Computed values

r2SCAN predicts that an O atom (bonded to 1 In and 2 Zn; 3.76 Å from the defect) at an O vacancy (charge +2; the missing O was bonded to 1 In, 1 Ga and 1 Zn; nearest metals In at 2.6 Å, Zn at 2.9 Å and Zn at 3.4 Å) in underdense amorphous InGaZnO4 of density 5.24 g/cm³ (remark: not checked against measurements; a learned potential made the glass; includes a lasting rearrangement of the glass; without the cell's charged background, about 0.2 eV higher per unit of positive charge; with the core hole its sign may differ) has an initial-state O 1s binding-energy shift (relative to its element's mean in the defect-free film) of 0.05 eV and an initial-state O 1s binding-energy shift (relative to the same atom without the defect) of 0.42 eV. PBEsol ΔSCF on r2SCAN geometries predicts that C on Si's site in alpha-quartz SiO2 (P3221) (charge 0, atom: O with 1 C at 1.40 Å and 1 Si at 1.64 Å, 1.4 Å from the defect) (remark: such values missed their lab check) has a core-level O 1s binding-energy shift (relative to the perfect crystal) of 0.38 eV.